Computed values

compound  space group  theory  crystallographic density Dx [g cm⁻³]  formation energy with respect to competing phases [meV/atom]  density of states at the Fermi energy [per eV per atom]
Ho2Pd2Pb  P4/mbm, #127  r²SCAN  11.37  -43  0.53